{"formula": "P21/c Co2Al9(001) on Pn-3m Cu2O(110), fit 3", "xc": "r2SCAN+rVV10 with HSE06 band edges", "remark": "this method failed a lab check: a barrier's change between two metals on one substrate", "electron barrier [eV]": 0.700, "hole barrier [eV]": 1.25}
{"formula": "1L-α-In₂Se₃ (tetrahedral In down) contacted by TiSe₂", "xc": "r2SCAN+rVV10 with HSE06 band edges", "remark": "this method failed a lab check: a barrier's change between two contacts, against spectra", "electron barrier [eV]": 1.28, "hole barrier [eV]": 0.255}
{"formula": "Ga₂O₃(100) (β-gallia structure)–Ag(111) interface", "xc": "r2SCAN+rVV10 with HSE06 band edges", "electron barrier [eV]": 0.495}
{"formula": "WB₂(0001) contact on MgSiN₂(120), fit 2", "xc": "r2SCAN+rVV10 with HSE06 band edges", "remark": "this method failed a lab check: a barrier's change between two metals on one substrate", "electron barrier [eV]": 2.79, "hole barrier [eV]": 2.80}
{"formula": "Zr₅Si₃(101̄0) contact on hexagonal GaN(112̄0)", "xc": "r2SCAN+rVV10 with HSE06 band edges", "remark": "this method failed a lab check: a barrier's change between two metals on one substrate", "electron barrier [eV]": 1.07, "hole barrier [eV]": 2.13}
{"formula": "AlAs(001)/Tl interface", "xc": "r2SCAN with HSE06 band edges", "remark": "this method failed a lab check: a barrier's change between two contacts on one III–V crystal; this method failed a lab check: a barrier's change between two nitrides or other such compounds on Si or Ge", "electron barrier [eV]": 1.18, "hole barrier [eV]": 0.813}
{"formula": "V₈N(110) contact on AgAlSe₂(101)", "xc": "r2SCAN+rVV10 with HSE06 band edges", "remark": "this method failed a lab check: a barrier's change between two metals on one substrate", "electron barrier [eV]": 0.420, "hole barrier [eV]": 1.89}
{"formula": "1L-SnS contacted by Co(0001)", "xc": "r2SCAN+rVV10 with HSE06 band edges", "remark": "the sheet didn't stay whole; this method failed a lab check: a barrier's change between two contacts, against spectra", "electron barrier [eV]": 0.900, "hole barrier [eV]": 1.24}
{"formula": "1L-antimonene contacted by Al(111)", "xc": "r2SCAN+rVV10 with HSE06 band edges", "remark": "this method failed a lab check: a barrier's change between two contacts, against spectra", "electron barrier [eV]": 0.642, "hole barrier [eV]": 0.827}
{"formula": "Ag(111) contact on InSiTe₃(0001)", "xc": "r2SCAN+rVV10 with HSE06 band edges", "remark": "this method failed a lab check: a barrier's change between two metals on one substrate", "electron barrier [eV]": 0.103, "hole barrier [eV]": 0.770}
{"formula": "Ru(0001) on LiF(110) (rock salt structure)", "xc": "r2SCAN+rVV10 with HSE06 band edges", "electron barrier [eV]": 6.16}
{"formula": "Im-3m Fe(100) on Amm2 BaTiO3(100)", "xc": "r2SCAN+rVV10 with HSE06 band edges", "remark": "this method failed a lab check: a barrier's change between two metals on one substrate", "electron barrier [eV]": 0.980, "hole barrier [eV]": 2.54}
{"formula": "Au(110) contact on Sr₂GeSe₄(100), fit 4", "xc": "r2SCAN+rVV10 with HSE06 band edges", "remark": "this method failed a lab check: a barrier's change between two metals on one substrate", "electron barrier [eV]": 0.627, "hole barrier [eV]": 2.01}
{"formula": "Au(110) contact on KYS₂(101̄4)", "xc": "r2SCAN+rVV10 with HSE06 band edges", "remark": "this method failed a lab check: a barrier's change between two metals on one substrate", "electron barrier [eV]": 1.08, "hole barrier [eV]": 2.17}
{"formula": "TiN(001) on In2O3(01−12) (corundum structure)", "xc": "r2SCAN+rVV10 with HSE06 band edges", "electron barrier [eV]": -0.776}
{"formula": "Zr₃O(101̄1) contact on LaOS(110)", "xc": "r2SCAN+rVV10 with HSE06 band edges", "remark": "this method failed a lab check: a barrier's change between two metals on one substrate", "electron barrier [eV]": 0.733, "hole barrier [eV]": 1.78}